Computed values

Formula  Space group  Theory  D_calc [g/cm³]  Signed distance to the hull of all other phases (positive above) [meV per atom]  Cohesive energy [eV/atom]  experiment
MnTe  F-43m, no. 216  r²SCAN+rVV10  4.91  17  3.52  MnTe (P63/mmc): cohesive energy 585 kJ/mol (heats of formation); MnTe (hexagonal, P63/mmc): density 6 g/cm³ (298 K)